{"compound": "Br6PuTh", "space_group": "R-3", "method": "r²SCAN+U", "depth of the other spin channel's band edge below the valence band maximum [eV]": 3.73, "onset of opposite-spin states above the bottom of the conduction band [eV]": 0.07}